| Crystal | Space group | Functional | Mixing energy relative to ZrSe3 and TiSe3 in the P21/m structure [meV atom⁻¹] |
|---|---|---|---|
| ZrTiSe6 | P-1, no. 2 | r²SCAN+D3(BJ) | 9.824 |